First-principles data

CaMgCo<sub>4</sub>O<sub>8</sub> [Amm2] / PET-OMat-S (machine-learned potential) (remark: doubtful: the cell and its end members may not have kept one structure) / energy of mixing from CaCo2O4 and MgCo2O4 in the Cmcm structure: 21.95 meV/atom